Simulation summary

- SrPb2I2Br4 (space group Pm): rVV10 alloy formation enthalpy from the R-3m parent compounds SrPb2Br6 and SrPb2I6 13.75 meV atom⁻¹